Simulation summary

crystal & symmetry & method & formation enthalpy [eV per atom] \\
\hline
AgNbRu2 & Fm-3m & SevenNet-l3i5 (machine-learned potential) & 0.10 \\